Compound; Symmetry; Case; Theory; Result
ordered CaSe0.75S0.25; P2/c; evaluated at temperature T = 600 K; r2SCAN+rVV10; "lattice thermal conductivity κL 4.5 W/m-K; lattice thermal conductivity κ_pure of isotopically pure material 4.5 W/m-K; phonon thermal conductivity κph in grains of size 100 nm 3.1 W/m-K; lattice contribution to the thermal diffusivity 2.7 mm²/s; volumetric heat capacity at constant volume 1.63 MJ/(m³ K); anharmonic phonon line width in % of frequency (heat-capacity-weighted average) 2.2"
In2SeTe3Zn; P1; -; DFT-HSE06; "optical dielectric constant 7.90; index of refraction 2.81; optical anisotropy Δn 0.093; normal-incidence reflectance below the band gap 0.226; clamped-ion polarisability 37.0 Å³ per formula unit"
GaO6ScZn3; R3m; evaluated at temperature T = 600 K; DFT-r2SCAN; "median speed of the phonons responsible for heat conduction along the easiest heat-flow direction 2.2 km/s; median phonon scattering time for heat-carrying modes in the direction of best heat conduction 8.1 ps"
P4Pd2Sr3; C2/m; -; DFT-r2SCAN; "TCR at 300 K 0.36 % per K; electrical resistivity at 77 K 14 micro-ohm cm; ρ_wire (8 nm, 300 K, best of three axes) 55 micro-ohm cm; electronic mean free path λ at T = 300 K weighted by contribution to the current 3.6 nm; Drude scattering time τ at 300 K 5.5 fs; κel at 300 K from the Wiedemann–Franz relation 8.7 W/m-K"